Compound; Space group; System; Theory; Remark; Result
hcp Cu; P63/mmc; +4.5% biaxial strain in the (0001) plane, other dimensions held; MACE-MPA-0 (machine-learned potential); -; "strain-induced change in total energy 40.70 meV per atom; average in-plane stress (tensile positive) 10.58 GPa"
Ca₂PbCl₆; P-31m; +1.5% biaxial strain in the (0001) plane, other dimensions held; PET-OMAD-S+D3(BJ) (machine-learned potential); -; "strain-induced change in total energy 2.288 meV per atom; average in-plane stress (tensile positive) 0.884 GPa"
silver arsenate; R3c; +1% uniaxial strain along [11-20], other dimensions held; r2SCAN meta-GGA; -; "strain-induced change in total energy 0.232 meV per atom; axial stress under uniaxial loading (tensile positive) 0.881 GPa"
TaPt₃; Pm-3m; -1% biaxial strain in the (110) plane; SevenNet-0 (machine-learned potential); -; "strain-induced change in total energy 2.860 meV per atom; average in-plane stress (tensile positive) -2.838 GPa"
Sn5Ge10Pb; P3m1; -2% biaxial strain in the (0001) plane; DFT (PBEsol); doubtful; strain-induced change in total energy 8.866 meV per atom
Cr3FeCo4; I4/mmm; +1.5% biaxial strain in the (001) plane; MEAM (force field); doubtful: it relaxed to a cell whose proportions differ from the given one's by over 8%; "strain-induced change in total energy 1.074 meV per atom; average in-plane stress (tensile positive) 0.821 GPa"
chalcopyrite cadmium germanium arsenide; -; -2.4% biaxial strain in the (100) plane; r2SCAN meta-GGA; -; "strain-induced change in total energy 8.479 meV per atom; average in-plane stress (tensile positive) -2.244 GPa"
Hf₄BC₃; Pm-3m; +2.4% uniaxial strain along [111]; PET-MAD-S 1.6 (machine-learned potential); -; "strain-induced change in total energy 7.720 meV per atom; axial stress under uniaxial loading (tensile positive) 8.192 GPa"
ordered Sn₀.₅Si₆.₅Pb; P-42m; -2.4% biaxial strain in the (001) plane; DFT (PBEsol); -; "strain-induced change in total energy 11.20 meV per atom; average in-plane stress (tensile positive) -3.365 GPa"
Mg₂CdZnO₄; Pm; +1.6% uniaxial strain along [100], other dimensions held; PBEsol+D3; -; "strain-induced change in total energy 1.523 meV per atom; axial stress under uniaxial loading (tensile positive) 2.350 GPa"
Cd₂Hg₂STe₃; P3m1; -1% biaxial strain in the (0001) plane; r²SCAN+D4+SOC; -; "strain-induced change in total energy 1.524 meV per atom; average in-plane stress (tensile positive) -0.763 GPa"
KNa2YCl6; R3; +3% biaxial strain in the (0001) plane; MACE-MPA-0 (machine-learned potential); -; "strain-induced change in total energy 4.569 meV per atom; average in-plane stress (tensile positive) 0.799 GPa"